r2SCAN predicts that FeCuTlS<sub>2</sub> [Cc] has a maximal altermagnetic spin-splitting energy of 0.40 eV, a mean altermagnetic band splitting of 0.088 eV and an energy by which the lowest altermagnetic ordering is favored over its best non-AM competitor of 27.2 meV per magnetic atom.

r2SCAN+U gives Rh2O3(II)-type ferric oxide [Pbcn] a maximal altermagnetic spin-splitting energy of 0.27 eV, a mean altermagnetic band splitting of 0.043 eV and an energy by which the lowest altermagnetic ordering is favored over its best non-AM competitor of 44.3 meV per magnetic atom.

r2SCAN gives FeO<sub>2</sub>H<sub>2</sub>F [Cc] a maximal altermagnetic spin-splitting energy of 0.13 eV, a mean altermagnetic band splitting of 0.034 eV and an energy by which the lowest altermagnetic ordering is favored over its best non-AM competitor of 70.1 meV per magnetic atom.

r2SCAN predicts that Mn<sub>2</sub>CuNa<sub>3</sub>Te<sub>4</sub> [Cm] has a maximal altermagnetic spin-splitting energy of 0.25 eV, a mean altermagnetic band splitting of 0.040 eV and an energy by which the lowest altermagnetic ordering is favored over its best non-AM competitor of 0.8 meV per magnetic atom.

r2SCAN+U predicts that MoFeF<sub>6</sub> [P2/c] has a maximal altermagnetic spin-splitting energy of 0.08 eV, a mean altermagnetic band splitting of 0.015 eV and an energy by which the lowest altermagnetic ordering is favored over its best non-AM competitor of 8.9 meV per magnetic atom.

r2SCAN gives LiPd2F6 [P42nm] a maximal altermagnetic spin-splitting energy of 0.24 eV, a mean altermagnetic band splitting of 0.033 eV and an energy by which the lowest altermagnetic ordering is favored over its best non-AM competitor of 2.4 meV per magnetic atom.

r2SCAN+U+rVV10 gives Ti2BrCl3 [Ima2] a maximal altermagnetic spin-splitting energy of 0.18 eV, a mean altermagnetic band splitting of 0.027 eV and an energy by which the lowest altermagnetic ordering is favored over its best non-AM competitor of 1.7 meV per magnetic atom.

r2SCAN gives Mn<sub>2</sub>CN<sub>2</sub>S [P-6m2] a maximal altermagnetic spin-splitting energy of 0.29 eV, a mean altermagnetic band splitting of 0.068 eV and an energy by which the lowest altermagnetic ordering is favored over its best non-AM competitor of 41.9 meV per magnetic atom.

r2SCAN+rVV10 gives gaspéite (nickel carbonate) a maximal altermagnetic spin-splitting energy of 0.38 eV, a mean altermagnetic band splitting of 0.053 eV and an energy by which the lowest altermagnetic ordering is favored over its best non-AM competitor of 3.7 meV per magnetic atom.

r2SCAN predicts that MnFe(CO3)2 [P2/c] has a maximal altermagnetic spin-splitting energy of 0.04 eV, a mean altermagnetic band splitting of 0.013 eV and an energy by which the lowest altermagnetic ordering is favored over its best non-AM competitor of 3.8 meV per magnetic atom.

r2SCAN predicts that Mg4Mn2GeO8 [I4/mmm] has a maximal altermagnetic spin-splitting energy of 0.32 eV, a mean altermagnetic band splitting of 0.077 eV and an energy by which the lowest altermagnetic ordering is favored over its best non-AM competitor of 23.8 meV per magnetic atom.

r2SCAN predicts that cupric oxide [Cccm] has a maximal altermagnetic spin-splitting energy of 0.59 eV, a mean altermagnetic band splitting of 0.166 eV and an energy by which the lowest altermagnetic ordering is favored over its best non-AM competitor of 6.1 meV per magnetic atom.

r2SCAN predicts that palladium trifluoride [P-31c] has a maximal altermagnetic spin-splitting energy of 0.07 eV and an energy by which the lowest altermagnetic ordering is favored over its best non-AM competitor of 17.3 meV per magnetic atom.

r2SCAN+rVV10 predicts that WOsKO<sub>6</sub> [Ima2] has a maximal altermagnetic spin-splitting energy of 0.12 eV, a mean altermagnetic band splitting of 0.016 eV and an energy by which the lowest altermagnetic ordering is favored over its best non-AM competitor of 4.3 meV per magnetic atom.

r2SCAN+rVV10 predicts that Mn<sub>2</sub>Li<sub>2</sub>OSe<sub>2</sub> [I4/mmm] has a maximal altermagnetic spin-splitting energy of 1.37 eV, a mean altermagnetic band splitting of 0.551 eV and an energy by which the lowest altermagnetic ordering is favored over its best non-AM competitor of 0.8 meV per magnetic atom.

r2SCAN+rVV10 gives MnBaSb<sub>2</sub> [Imm2] a maximal altermagnetic spin-splitting energy of 0.12 eV, a mean altermagnetic band splitting of 0.007 eV and an energy by which the lowest altermagnetic ordering is favored over its best non-AM competitor of 0.3 meV per magnetic atom.

r2SCAN+U predicts that kamiokite (Mo<sub>3</sub>Fe<sub>2</sub>O<sub>8</sub>) has a maximal altermagnetic spin-splitting energy of 0.04 eV, a mean altermagnetic band splitting of 0.004 eV and an energy by which the lowest altermagnetic ordering is favored over its best non-AM competitor of 0.0 meV per magnetic atom.

r2SCAN+rVV10 predicts that ReRhFeO<sub>6</sub> [P-42<sub>1</sub>m] has a maximal altermagnetic spin-splitting energy of 0.28 eV, a mean altermagnetic band splitting of 0.050 eV and an energy by which the lowest altermagnetic ordering is favored over its best non-AM competitor of 4.8 meV per magnetic atom.

r2SCAN+U+rVV10 gives VCrBr<sub>4</sub> [C2/c] a maximal altermagnetic spin-splitting energy of 0.15 eV, a mean altermagnetic band splitting of 0.029 eV and an energy by which the lowest altermagnetic ordering is favored over its best non-AM competitor of 4.2 meV per magnetic atom.

r2SCAN gives Ni<sub>2</sub>AgF<sub>6</sub> [P2<sub>1</sub>/c] a maximal altermagnetic spin-splitting energy of 0.16 eV, a mean altermagnetic band splitting of 0.022 eV and an energy by which the lowest altermagnetic ordering is favored over its best non-AM competitor of 6.8 meV per magnetic atom.

r2SCAN+rVV10 gives InMn<sub>2</sub>O<sub>4</sub> [Imma] a maximal altermagnetic spin-splitting energy of 0.33 eV, a mean altermagnetic band splitting of 0.046 eV and an energy by which the lowest altermagnetic ordering is favored over its best non-AM competitor of 6.0 meV per magnetic atom.

r2SCAN+U gives PdCo<sub>2</sub>F<sub>6</sub> [P4<sub>2</sub>/mnm] a maximal altermagnetic spin-splitting energy of 0.23 eV, a mean altermagnetic band splitting of 0.046 eV and an energy by which the lowest altermagnetic ordering is favored over its best non-AM competitor of 5.6 meV per magnetic atom.

r2SCAN gives Cu2ThO4 [I41/a] a maximal altermagnetic spin-splitting energy of 0.26 eV, a mean altermagnetic band splitting of 0.053 eV and an energy by which the lowest altermagnetic ordering is favored over its best non-AM competitor of 4.5 meV per magnetic atom.

r2SCAN+U+rVV10 gives MnNaBr<sub>3</sub> [R3c] a maximal altermagnetic spin-splitting energy of 0.15 eV and an energy by which the lowest altermagnetic ordering is favored over its best non-AM competitor of 6.4 meV per magnetic atom.

r2SCAN+rVV10 gives PdCu<sub>2</sub>TlO<sub>4</sub> [I4/mmm] a maximal altermagnetic spin-splitting energy of 0.64 eV, a mean altermagnetic band splitting of 0.113 eV and an energy by which the lowest altermagnetic ordering is favored over its best non-AM competitor of 1.9 meV per magnetic atom.

r2SCAN+U predicts that CrBrF<sub>2</sub> [I4<sub>1</sub>/amd] has a maximal altermagnetic spin-splitting energy of 0.29 eV, a mean altermagnetic band splitting of 0.040 eV and an energy by which the lowest altermagnetic ordering is favored over its best non-AM competitor of 10.2 meV per magnetic atom.

r2SCAN+U+rVV10 predicts that Mn2FeCl6 [Pnnm] has a maximal altermagnetic spin-splitting energy of 0.45 eV, a mean altermagnetic band splitting of 0.094 eV and an energy by which the lowest altermagnetic ordering is favored over its best non-AM competitor of 10.9 meV per magnetic atom.

r2SCAN gives NaMn2SbTe [P4mm] a maximal altermagnetic spin-splitting energy of 0.71 eV, a mean altermagnetic band splitting of 0.214 eV and an energy by which the lowest altermagnetic ordering is favored over its best non-AM competitor of 0.3 meV per magnetic atom.

r2SCAN+U gives VFeMnO<sub>5</sub> [C2/c] a maximal altermagnetic spin-splitting energy of 0.49 eV, a mean altermagnetic band splitting of 0.112 eV and an energy by which the lowest altermagnetic ordering is favored over its best non-AM competitor of 13.1 meV per magnetic atom.

r2SCAN predicts that CrGaSe<sub>3</sub> [Pnma] has a maximal altermagnetic spin-splitting energy of 0.14 eV, a mean altermagnetic band splitting of 0.017 eV and an energy by which the lowest altermagnetic ordering is favored over its best non-AM competitor of 1.3 meV per magnetic atom.

r2SCAN+U gives iron(II) oxide [I4<sub>1</sub>/acd] a maximal altermagnetic spin-splitting energy of 0.15 eV and an energy by which the lowest altermagnetic ordering is favored over its best non-AM competitor of 19.2 meV per magnetic atom.

r2SCAN+U gives FeVO4·H2O [C2/c] a maximal altermagnetic spin-splitting energy of 0.40 eV, a mean altermagnetic band splitting of 0.073 eV and an energy by which the lowest altermagnetic ordering is favored over its best non-AM competitor of 2.1 meV per magnetic atom.